Calculated properties

1. Hf2TaC2N (11-20) (P3m1, trigonal), film 4.8 angstroms in thickness: DFT-PBEsol surface energy 3.60 J m-2
2. Ti4Co (100) (I4/m, tetragonal), film 10.5 angstroms in thickness: BEEF-vdW (remark: doubtful: it includes the strain energy of another functional's geometry) surface energy 2.15 J m-2
3. beta-TiCu4 (001), film 19.2 angstroms in thickness: vdW-DF-cx (remark: doubtful: it includes the strain energy of another functional's geometry) surface energy 2.54 J m-2
4. Fe4Al3Si (110) (P4/mmm, tetragonal), film 7.9 angstroms in thickness: DFT-PBEsol surface energy 2.37 J m-2
5. Ti3MoGa2 (Cmmm), (100) surface, 4.3 Å film: SG4 (remark: doubtful: it includes the strain energy of another functional's geometry) surface energy 2.20 J m-2
6. EuFe2Si2 (101) (I4/mmm, tetragonal), film 10.9 angstroms in thickness: DFT-HSE06 (remark: doubtful: it includes the strain energy of another functional's geometry) surface energy 1.18 J m-2
7. SrRhAs (P213), (001) surface, 9.7 Å film: DFT-r2SCAN surface energy 1.05 J m-2
8. ZrMoSi (Pnma), (100) surface, 3.5 Å film: HISS (remark: doubtful: it includes the strain energy of another functional's geometry) surface energy 2.99 J m-2